Calculated properties

We ran ωB97X-D3(BJ) on gaseous Hf(MeCp)2Me(OMe) (name: methoxo(methyl)bis(methylcyclopentadienyl)hafnium) and found that its MeCp-Hf-MeCp angle is 129 degrees, its smallest MeCp-Hf-O angle is 107 degrees and its largest MeCp-Hf-O angle is 109 degrees.